Simulation summary

With revPBE, we obtain for Na2Li2SeS3 (space group P3m1) an electron effective mass m* of 0.45 m0.
With HSE06@PBE, we obtain for a neutral Al antisite on the Ga site (Al_Ga) (site 1 of 3) in InGa3Al2N6 (space group Cm) (36 atoms per supercell) a calculated largest eigenvalue gap in the neighborhood of the Fermi level of 3.131 eV and a calculated E_gap (HOMO-LUMO) of 3.131 eV.
With r2SCAN, we obtain for IrPtPd2Si4 (space group Pm) a unit-cell parameter a of 5.533 Å, a b-axis lattice constant of 3.520 Å and a cell length c of 6.043 Å.
With PBEsol, we obtain for K substituting for Rb in rock-salt RbH (1 in 27) (remark: doubtful) a substitution energy of 0.0 eV.
Calculations on the (001) surface of rock-salt ZrN (space group Fm-3m) (13.7 Å film) with BLYP yield an electronic DOS in a window of about ±0.2 eV centered on the Fermi energy of 0.315 states/eV per atom.
With PBE+D3(BJ), we obtain for a S-for-C substitution (S_C) in Si2CGe (space group P3m1) (1 out of 9) (remark: doubtful: it includes the strain energy of another functional's geometry) a substitution energy of -0.7 eV.
With PBE0@PBE, we obtain for the (010) surface of GeSiO4 (space group Pc) (21.2 Å film) a valence band maximum below the vacuum level of 9.8 eV.
With HSE06@PBE, we obtain for the (010) surface plane of MgZn2SeTe2 (space group Imm2) (t_film = 4.3 Å) a conduction band minimum below the vacuum level of 3.3 eV.
With LDA, we obtain for a neutral vacancy on the O sublattice (V_O) (next to 1 Nb and 1 Ti) in Sr2TiNbO6 (space group P4/mmm) (30-atom simulation cell, with respect to the elemental phases) a ΔE_f of 6.7 eV.
Calculations on a F-for-O substitution (F_O) (next to 2 Li and 1 Ta) in lithium tantalate (space group Cmcm) (8.33% F doping) with PBEsol (remark: doubtful: the moment doesn't fit the electron count, so bands are partly filled on this k-mesh) yield a net spin magnetisation per cell of 0.591 μB and a largest atomic spin magnetic moment of 0.124 μB.
Calculations on the (100) surface plane of InGaTe5 (space group I-4) (t_film = 7.9 Å) with PBE yield a conduction band minimum below the vacuum level of 3.5 eV.
With PBE+D3(BJ), we obtain for BiSb3Se3Te3 (space group Cm) a unit-cell parameter a of 19.61 Å, a b-axis lattice constant of 4.178 Å, a cell length c of 7.234 Å, a volumetric mass density of 6.745 g/cc, an avg. NN distance r_NN of 2.929 Å and a lattice angle β of the conventional cell of 97.31 degrees.
Calculations on a nanosheet of HfZrS3Se (space group Pm) (1L) with PBE+D3(BJ) yield a ΔH_f of -1.5 eV per atom.
With SevenNet-0 (machine-learned potential), we obtain for a Te-for-S substitution (Te_S) in galena (lead(II) sulfide) (1 out of 16) a substitution energy of 0.5 eV.
With RPBE, we obtain for the (001) surface of rock-salt PbTe (space group Fm-3m) (13.1 Å film) a conduction band minimum below the vacuum level of 3.3 eV. In experiments on PbTe (cubic, Fm-3m), the electron affinity is 4.6 eV (298 K).
Calculations on PtCuSn2 (space group Pnnm) with PBEsol yield a unit-cell parameter a of 5.213 Å, a b-axis lattice constant of 7.029 Å, a cell length c of 4.170 Å, a volumetric mass density of 10.78 g/cc, an avg. NN distance r_NN of 2.639 Å and a minimum interatomic distance of 2.606 Å.
Calculations on L12 Ni3Fe with r2SCAN yield a net magnetization of 1.3 μB per atom. Experimentally, it has a saturation moment per atom of 1.2 μB (Cu3Au type, ordered, approximate).
With LDA, we obtain for the (110) surface plane of fluorite-type cobalt disilicide (space group Fm-3m) (t_film = 5.6 Å) a work function φ of 5.1 eV. In the lab, CoSi2 (Fm-3m) shows a work function of 4.4 eV.
Calculations on Fe3Co (space group Cmmm) with PBEsol yield a unit-cell parameter a of 2.796 Å, a b-axis lattice constant of 3.976 Å, a cell length c of 7.938 Å, a volumetric mass density of 8.524 g/cc, an avg. NN distance r_NN of 2.419 Å and a minimum interatomic distance of 2.415 Å.
Calculations on HfTiSe2Te2 (space group Pm) with PET-MAD-S 1.6 (machine-learned potential) (remark: doubtful: it includes the strain energy of another functional's geometry) yield a ΔH_f of -1.2 eV per atom.
With PBEsol, we obtain for rocksalt hafnium mononitride an electronic DOS in a window of about ±0.4 eV centered on the Fermi energy of 0.301 states/eV per atom and a Γ-point frequency of the computational cell's topmost phonon branch of 512.9 1/cm.
With WC, we obtain for Zr (space group Cmcm) an electronic DOS in a window of about ±0.4 eV centered on the Fermi energy of 1.130 states/eV per atom.
Calculations on a neutral vacancy on the O sublattice (V_O) (1-fold site) in tetragonal PTO (30 atoms per supercell) with PBE0 yield a calculated largest eigenvalue gap in the neighborhood of the Fermi level of 1.736 eV and a calculated E_gap (HOMO-LUMO) of 1.710 eV.
With PET-OMat-S (machine-learned potential), we obtain for a neutral Pb interstitial in Pb5Sn2S4Se3 (space group C2) (28-atom cell, from the pure elements) a ΔE_f of 2.1 eV.
With LDA, we obtain for a nanosheet of Si3AsP2 a valence band maximum below the vacuum level of 5.8 eV.
Calculations on the (010) surface of HfZrH4 (space group C2/m) (3.5 Å film) with PBE yield an electronic DOS in a window of about ±0.2 eV centered on the Fermi energy of 0.470 states/eV per atom.
With optB88-vdW, we obtain for a neutral Se-on-Pb antisite in rock-salt PbSe (space group Fm-3m) (32-atom cell, Pb-rich) (remark: doubtful: it includes the strain energy of another functional's geometry) a ΔE_f of 3.9 eV.
With PBEsol, we obtain for Sc2InN3 (space group I4/mmm) a calculated E_g of 0.5 eV.
With revPBE, we obtain for a film with its surfaces parallel to the (100) planes of In3PAsSb (thickness ≈ 9 Å, indexed as {100} in the underlying tetragonal cell) a valence band maximum below the vacuum level of 4.6 eV.
With MS2, we obtain for cobalt arsenic sulfide (space group P213) (remark: doubtful: it includes the strain energy of another functional's geometry) a ΔH_f of -0.6 eV per atom.
With PBE, we obtain for an Al-for-Si substitution (Al_Si) (site 2 of 3) in Ti4Si3Ge (space group P2/m) (16.7% Al-doped, at a (001) biaxial strain of -1% (ordered structure's axes)) an electronic DOS in a window of about ±0.4 eV centered on the Fermi energy of 0.643 states/eV per atom.
With r2SCAN, we obtain for the (11-20) surface plane of anti-CdCl2-type caesium oxide (t_film = 4.1 Å) a surface energy of 0.2 J m⁻².